{"compound": "rhombohedral thallium bismuth telluride (TlBiTe2)", "space_group": "R-3m", "method": "PET-OMat-S (machine-learned potential)", "lowest q = 0 optical phonon frequency ν_opt (minus sign if imaginary) [cm⁻¹]": 34.36}